DFT results

Q: What does HSE06 give for MgIn2N2 (space group R-3m)?
A: The theoretical E_g is 1.05 eV.

Task: estimate the r²SCAN result for YNi2Al10 (space group Cmcm).
Answer: theoretical E_g 0.00 eV

Task: estimate the HSE06 result for RaFeCl4 (space group I4122).
Answer: theoretical E_g 3.65 eV

Task: estimate the HSE06 result for La3Pd3Te4 (space group I-43d).
Answer: theoretical E_g 0.00 eV